DFT results

According to BEEF-vdW, NaLiClBr [Pmm2, orthorhombic] (remark: doubtful: it includes the strain energy of another functional's geometry) has a Li₂ClBr–Na₂ClBr mixing energy (P4̄m2 endmembers as reference) of 13.20 meV per atom.